First-principles data

formula & space group & case & functional & remark & result \\
\hline
anatase titania & I4₁/amd & Ni_Ti defect, charge -1, spin 1/2, about D2d symmetry, nucleus: O with 1 Ni at 1.85 Å and 2 Ti at 1.95 Å, 1.85 Å from the atom with the most spin, mean of 2 alike & PBEsol on HSE06 geometries & - & isotropic hyperfine parameter a for ¹⁷O -7.27 MHz; electron–nuclear dipolar coupling constant T for ¹⁷O (A∥ = A_iso + 2T) 1.75 MHz; ¹⁷O CQ -4.90 MHz; net spin within the atom's Voronoi cell -0.020 electrons \\
rutile germanium oxide & P4₂/mnm & N_O-Si_Ge, charge 0, spin 1/2, about C2v symmetry, nucleus: O with 3 Ge at 1.87 to 1.90 Å, 2.88 Å from the atom with the most spin, mean of 2 alike & r²SCAN on HSE06 geometries & in a test radical the isotropic part was over 25% off the all-electron value & isotropic hyperfine parameter a for ¹⁷O 3.04 MHz; electron–nuclear dipolar coupling constant T for ¹⁷O (A∥ = A_iso + 2T) 0.30 MHz \\
α-quartz silicon dioxide & - & Sn_Si-Zr_Si, charge +1, spin 1/2, about C1 symmetry, nucleus: O with 1 Si at 1.61 Å and 1 Zr at 1.89 Å, 2.55 Å from the atom with the most spin & PBEsol on HSE06 geometries & - & isotropic hyperfine parameter a for ¹⁷O -3.94 MHz; electron–nuclear dipolar coupling constant T for ¹⁷O (A∥ = A_iso + 2T) -10.5 MHz; ¹⁷O CQ -2.28 MHz; net spin within the atom's Voronoi cell 0.064 electrons \\
sapphire (aluminium oxide) & - & Cl_O-Y_Al, charge 0, spin 1/2, about C1 symmetry, nucleus: O with 4 Al at 1.86 to 1.99 Å, 3.13 Å from the atom with the most spin & PBEsol on HSE06 geometries & this charge is never the stable one & isotropic hyperfine parameter a for ¹⁷O -73.7 MHz; electron–nuclear dipolar coupling constant T for ¹⁷O (A∥ = A_iso + 2T) -1.32 MHz; ¹⁷O CQ 1.73 MHz; net spin within the atom's Voronoi cell 0.036 electrons \\